Computed values

Crystal; Space group; System; Functional; Remark; WF [eV]
cubic AgAuSb(110); F-43m, No. 216; 9.1 Å thick; HSE06; doubtful; 4.8
WC-type ZrSe; P-6m2; (11-20) surface, 10.6 Å film; LDA; -; 3.8